Simulation summary

Q: What does G0W0@r2SCAN give for tetragonal AlIn2P3 [I-4m2]?
A: The onset energy of fast electron-initiated impact ionization (G0W0) is 5.52 eV, the calculated Eg (G0W0, as used in the ionization rates) is 2.23 eV, the fast impact ionisation onset E_onset for holes (G₀W₀) is 4.9 eV and the hot-electron lifetime 15 eV above the conduction band edge (G0W0) is 0.46 fs.

Task: estimate the DFT (r2SCAN) result for monoclinic CuRhSm2 [P2_1/m].
Answer: width of the energy window where the principal components of Re ε differ in sign 0.00 eV, chroma 2, CIE 1976 lightness (L*) 78, a* (redness/greenness) 0.00, b* component in CIE L*a*b* color space 2 and minimum principal-axis plasma energy ħω_p,min 3.33 eV

Q: What does DFT (r2SCAN) give for tetragonal spinel Rh2CuO4?
A: The magnetic moment per atom is 0.14 Bohr magnetons per atom.

Task: estimate the DFT (r2SCAN) result for monoclinic Hf4CO [P2_1/c].
Answer: magnetic moment per atom 0.00 Bohr magnetons per atom

Task: estimate the HSEsol result for tetragonal Zn2GeS4 [I-4].
Answer: high-frequency relative permittivity 5.53, lowest zone-centre optical mode frequency 101 cm⁻¹ and maximum zone-center phonon frequency with LO-TO splitting 431 cm⁻¹

Q: What does r2SCAN+U give for beta'-Mo9O26?
A: The bulk modulus is 99 GPa.

Q: What does r2SCAN+rVV10 give for tetragonal SmCsSe4 [P4/nbm] (remark: 4f moments left out)?
A: The magnetic moment per atom is 0.00 Bohr magnetons per atom.

Q: What does HSE06, with r2SCAN's spin-orbit correction give for TlCuThSe3 [Cmcm]?
A: The calculated photodiode band gap is 2.41 eV.